DFT (PBEsol) run on Pb3HfNb2O9 (space group Cmmm), +2.4% biaxial strain in the (001) plane (remark: doubtful) finished: energy relative to the unstrained structure = 16.93 meV/atom